* BeHg4Se3TeS in C2: B1WC (remark: doubtful: it includes the strain energy of another functional's geometry) BeHg4Se3Te2–BeHg4Se3S2 mixing energy (Imm2 endmembers as reference) -0.683 meV atom⁻¹